Within TASK, B_C + H near the 4H-SiC/SiO2 interface (polar faces) (3.8 Å into the 4H-SiC from interface 1, the Si face, (0001), of 4H-SiC against SiO2) (remark: one site in one model; one charge is only metastable; the same calculation in HSE06 missed its lab check) is found to have a (0/-1) charge transition level above the VBM of 4H-SiC of 3.32 eV.